Task: estimate the rev-vdW-DF2 result for atomic nitrogen on W(110) (the most weakly bound atom of an adsorbed layer of 5.3 N atoms/nm² (3 per cell), with the others left on the surface, most stable site).
Answer: ν_min(N) (lowest of 3 modes, fixed host) 85 cm⁻¹, N vibrational frequency (second highest of three modes, frozen lattice) 567 cm⁻¹ and highest of the three vibrational frequencies of N (host atoms fixed) 567 cm⁻¹

Task: estimate the LAK on r2SCAN geometries result for an In atom (bonded to 6 O; to 5 O without the defect; 3.74 Å from the defect) at interstitial H (charge -1; as H on metal; nearest metals Zn at 1.6 Å, In at 1.9 Å, Zn at 2.9 Å, In at 3.1 Å and Ga at 3.2 Å) in InGaZnO4 quenched into the amorphous state at 270 K ps⁻¹ (remark: such values missed their lab check, which had only other elements; a learned potential made the glass; usually not the lowest form at this charge).
Answer: indium-115 quadrupolar coupling C_Q -286 MHz

Q: What does LAK give for B2 PdAl (Pm-3m) (r2SCAN structure)?
A: The ⟨v_F⟩ is 11.4 ×10⁵ m/s.

Task: estimate the rev-vdW-DF2//r2SCAN+rVV10 result for the removal of one surface atom as MoCl4(g) on Mo(110) + 4.8 Cl/nm² (adsorbed on the bare surface) (0.84 nm² cell) (remark: not checked against measurements; an upper bound).
Answer: removal energy at the easiest site found, with any ligands taken from the surface 9.61 eV

Task: estimate the RPBE on rescaled r2SCAN geometries result for a free-standing 1.17 nm thick (001) film of MoSi2 (I4/mmm) (9 atomic layers, both faces Si-terminated and cut 1.29 Å above the next Mo layer, with 9.7 Cl atoms/nm² adsorbed in an ordered layer on the top face, 300 K, current along [010]) (remark: not checked against measurements; the adsorbed atoms are so close that they probably repel and overlap).
Answer: Sharvin conductance per unit width 5.43 G₀/nm, ballistic conductance per unit area 0.355 ×10¹⁵ S/m², ballistic G/A as a fraction of the bulk value 3.19, conductivity normalised by its bulk value at the same constant τ 2.25 and ballistic conductance normalised by that of the bare film for the same transport direction 1.49

Task: estimate the detailed balance with unit sticking on r2SCAN+rVV10//rev-vdW-DF2 result for BH2Cl* on Ru(0001) (remark: the same calculation in rev-vdW-DF2 missed its lab check on binding energies).
Answer: log10 k_des (s⁻¹) at 200 °C -14.7, log10 k_des (s⁻¹) at 300 °C -9.2 and log10 k_des (s⁻¹) at 400 °C -5.3

Q: What does PW6B95-D3(BJ)//ωB97X-D3(BJ) give for the gas-phase protolysis Ru(dmpd)2 + HCl → Ru(dmpd)Cl + Hdmpd (Hdmpd: 2,4-dimethyl-1,3-pentadiene, dmpd: 2,4-dimethylpentadienyl) (remark: the same calculation in ωB97M-V missed its lab check on transition metals' reaction enthalpies)?
A: The ΔH of reaction at 298 K is 69.5 kJ mol⁻¹.

Q: What does HSE06 hybrid DFT give for an N vacancy near the Si3N4/GaN interface, polar faces of GaN (5.5 Å into the amorphous Si3N4 from interface 1, the Ga face, (0001), of GaN against Si3N4, at a site bonded to 3 Si) (remark: one site in one model; the defect moves or rebonds away from this site)?
A: The spin-only total magnetic moment of the supercell, charge state 0 is 1 μB, the shortest Si–Si internuclear distance across the vacancy with defect charge q = 0 is 2.37 Å and the highest Hirshfeld atomic spin density, on Si, q = 0 is 0.28 μB.

Task: estimate the LAK on r2SCAN geometries result for an In atom (bonded to 6 O; 3.86 Å from the defect) at interstitial H (charge -1; as a hydroxyl; nearest metals Ga at 2.5 Å, Ga at 2.5 Å, Ga at 2.7 Å, Ga at 3.0 Å and Ga at 3.1 Å) in a-InGaO (In:Ga = 1:5) (remark: such values missed their lab check, which had only other elements; a learned potential made the glass; metals trap two of the electrons, and in HSE06 such forms are almost never as stable as charge +1; includes a lasting rearrangement of the glass).
Answer: indium-115 quadrupolar coupling C_Q 126 MHz

Task: estimate the rev-vdW-DF2 on r2SCAN+rVV10 geometries result for one F atom on free-standing monolayer 1H-MoS2 with O in place of one S of the upper face (remark: r2SCAN+rVV10 missed the one such barrier measured; partly strain, at r2SCAN+rVV10's lattice constant).
Answer: transition-state energy for permeation relative to the free atom 1.31 eV and energy relative to ½ F2 (at the transition state for passing through) 2.49 eV

Q: What does harmonic transition-state theory on r2SCAN+rVV10//rev-vdW-DF2 give for the conversion of Rh(CH3CH(CH2)CH3)F5 + H to RhF5 + CH3CH(CH3)CH3 (all species adsorbed) on the Al/Rh termination of RhAl(110) (remark: the same calculation in rev-vdW-DF2 missed its lab check on barriers; only an estimate, as no saddle converged; a reactant or product has no intact minimum)?
A: The log₁₀(k_−1/s⁻¹), reverse step, per site with θ = 1 for each reacting adsorbate, T = 300 °C is -12.8.

Task: estimate the ωB97X-D3(BJ) result for gaseous AlCl2(AsH3)⁻ (singlet, in loosely held pieces, anion of: (arsine)dichloroaluminium).
Answer: Hirshfeld charge q(Al) -0.13 e, lowest Cl Hirshfeld atomic charge -0.41 e and most positive stockholder (Hirshfeld) charge of any Cl atom -0.39 e

Q: What does PBE0-D3(BJ) on r2SCAN+rVV10 geometries give for the reaction Si-F + H2 → Si-H + HF of one molecule with one Si-F bond in fluorosilicate glass (SiOF) with 7% F (modelled as Si36F8O68) (at one 1.58 Å bond picked for a low product, with the attacked Si bonded to 1 F and 3 O, and the leaving F to 1 Si) (remark: barely checked against measurements; the glass is a bond-switching model; probably about 0.2 eV too low, to judge by coupled cluster on molecules)?
A: The reaction barrier measured from the free molecule and the empty glass is 2.80 eV and the E_a (from the molecule's lowest state next to the bond) is 2.75 eV.

Task: estimate the r2SCAN+rVV10 result for one CH4 molecule in PSG with a cation fraction P/(P + Si) of 1/9 (model Si32P4O74) (at one cell's lowest site, centred 3.27 Å from the nearest atom of the undisturbed glass, closest contact H to O 2.67 Å, at rest) (remark: the glass is a bond-switching model).
Answer: highest harmonic normal-mode frequency of the gas species with the glass network fixed 3150 cm⁻¹, rigid-host harmonic frequency ω of guest mode 2 (in descending order of frequency) 3130 cm⁻¹, harmonic wavenumber ν̃ of the 3rd highest guest mode in a rigid glass matrix 3120 cm⁻¹, harmonic vibrational frequency of the guest's 4th highest mode with the glass atoms frozen 3010 cm⁻¹, harmonic vibrational frequency of the guest's 5th highest mode with the glass atoms frozen 1550 cm⁻¹ and harmonic vibrational frequency of the guest's 6th highest mode with the glass atoms frozen 1540 cm⁻¹

Q: What does PBEsol ΔSCF on r2SCAN+rVV10 geometries give for a Hf atom (in C6H18HfN3; bonded to 3 N, and to 2 N of the surface) of the adsorbed product of the step N-H* + Hf(NMe2)4 → N-Hf(NMe2)3* + HNMe2 on NH2- and NH-covered beta-phase Si3N4(10-10) (4.5 and 4.5 per nm², respectively) (coverage 0.76 per nm²) (remark: not checked against measurements; the product may have lower forms; less sure for a transition metal in a compound)?
A: The Hf 4f7/2 chemical shift ΔE_B relative to Hf with 4 N nearest neighbours in Hf(NMe2)4 vapour is -0.98 eV.

Task: estimate the a collision-limit estimate on CCSD(T)//PBE0-D3(BJ) result for the gas-phase reaction [LaI3]2 → 2 LaI3 (remark: not checked against measurements).
Answer: log₁₀ of the upper-bound high-pressure-limit rate coefficient in s⁻¹ at 200 °C -3.7, log₁₀ of the upper-bound high-pressure-limit rate coefficient in s⁻¹ at 300 °C 0.4 and log₁₀ of the upper-bound high-pressure-limit rate coefficient in s⁻¹ at 400 °C 3.3